Calculated properties

δ-ZnCl2(100) surface, reaction Zn* + 2 Cl* + H2O(g) → Zn vacancy + ZnCl(OH)(g) + HCl(g) at a top Zn atom (originally bonded to 4 Cl), 1.82 nm^2 surface supercell by HSE06-D3(BJ)//r2SCAN+rVV10 (remark: r2SCAN+rVV10 missed its lab check on which materials etch) => overall reaction energy per atom removed 3.65 eV
third intermediate in the aqueous cleavage of the Si-N bond of SiF3-NHSiF3 (a cluster model of silicon nitride) by water, 3 further explicit waters, in pure water, associative path; at this point: adduct by ωB97M-V/SMD//B3LYP-D4 => Wiberg bond order between the central Si and the leaving N 0.37, partial charge on the central Si from IAO population analysis 2.02 e, leaving-nitrogen IAO charge -1.01 e, new-bond Si–O Wiberg index 0.74
a-In–Ga–Zn–O with cation ratio In:Ga:Zn = 2:1:3, Ga atom (bonded to 4 O; 3.68 Å from the defect) at interstitial H (charge +1; as a hydroxyl; nearest metals In at 2.5 Å, In at 2.7 Å, In at 2.8 Å, Zn at 2.9 Å and Zn at 3.1 Å) by HSE06 on r2SCAN geometries (remark: such values missed their lab check; a learned potential made the glass; the sign means little, as η is near 1) => nuclear quadrupole coupling constant C_Q of ⁷¹Ga 12.2 MHz
monoclinic ZrO2 (No. 14), complex formed by a Hf-for-Zr substitution and a F-for-O substitution, charge 0, spin 1/2, on the O site with 3 Zr at a mean 2.09 Å, about C1 symmetry, nucleus: Zr with 7 O at 2.09 to 2.28 Å, 3.37 Å from the atom with the most spin by PBEsol on HSE06 geometries => integrated spin magnetization in the atom's Voronoi volume 0.112 electrons
Si2H6* + Br* → SiH3SiH2* + HBr* on the Si-terminated HfSi(210) surface (b < c < a) by harmonic transition-state theory on optB88-vdW//rev-vdW-DF2 (remark: the same calculation in rev-vdW-DF2 missed its lab check on barriers; an adsorbate has partly split) => lg(k_f/s⁻¹) at 200 °C, site-normalised, unit coverages -5.1, lg(k_f/s⁻¹) at 300 °C, site-normalised, unit coverages -1.9, lg(k_f/s⁻¹) at 400 °C, site-normalised, unit coverages 0.4, lg(k_rev/s⁻¹) at 300 °C, site-normalised, unit coverages 9.4
AuAl2 intermetallic (No. 225), Cd diffusing by the vacancy mechanism, substitutional on the Al site, paired with V_Al by RPBE on r2SCAN geometries (remark: not checked against measurements) => solute–vacancy binding enthalpy at 0 K (positive when the pair is bound) 0.08 eV
initially clean Al(110) with 1.1 Br atoms added per nm², recoil ejection of AlBr from the surface, single trajectory, recoil energy 2.765 eV, whole AlBr group kicked along the outward surface normal, 7 Al–Al bonds to the surface, group's Al atom 2.32 Å below the topmost atom, 0.90 nm² cell, 0 K by r2SCAN molecular dynamics => E_k of AlBr normal to the surface (t = 23.44 fs) 2.41 eV, E_k of AlBr normal to the surface (t = 50.71 fs) 1.73 eV, E_k of AlBr normal to the surface (t = 81.88 fs) 1.11 eV, E_k of AlBr normal to the surface (t = 120.84 fs) 0.67 eV, E_k of AlBr normal to the surface (t = 171.48 fs) 0.38 eV
water-only wet etch step on an oxidized Mo nitride surface (cluster MoO2(OH)-NHMoO2OH, Mo-N bond hydrolyzed), hydrolysis pathway, in pure water, 3 extra water molecules treated explicitly by r2SCAN-D4/SMD//B3LYP-D4 (remark: this method missed its lab check; the change with temperature is unreliable; the metal has fewer neighbors than in many solids, so may react far more easily than its film; the metal may hold too few waters; ωB97M-V's barriers on metals are below measured ones; forms with a further bridge, which can be much lower, were left out) => log10 of the per-bond transition state theory rate in s⁻¹ at 80 °C in pure H2O 11.8, log10 of the per-bond transition state theory rate in s⁻¹ at 160 °C in pure H2O 12.0